Calculated properties

compound	space group	system	method	remark	harmonic average of the effective mass of holes over crystal directions [m₀]
MgGeO3 (magnesium metagermanate)	Cm	-	DFT (r2SCAN)	-	4.149
ordered Ga0.5In1.5O3	Cm	(001) in-plane biaxial strain of +0.8%	DFT (LDA)	doubtful	1.468
Cd3Mg3S4Se2	Cm	-	DFT (PBEsol)	-	0.474
pyrochlore silver tantalate	-	(110) in-plane biaxial strain of +1.2%	DFT (PBE)	doubtful	1.111